With PBEsol, we obtain for HfMoN₂ (P-6m2) (remark: without LO-TO splitting) a highest zone-center phonon frequency of 543 cm-1.

With PBEsol, we obtain for NaLiH4N2 (Fdd2) (remark: without LO-TO splitting) a highest zone-center phonon frequency of 3369 cm-1.

With PBE, we obtain for NbWCr₂N₂ (P4/nmm) (remark: without LO-TO splitting) a highest zone-center phonon frequency of 566 cm-1.

Calculations on GaAlSb₂ (Cm) with PET-MAD-S 1.6 (machine-learned potential) (remark: without LO-TO splitting) yield a highest zone-center phonon frequency of 263 cm-1.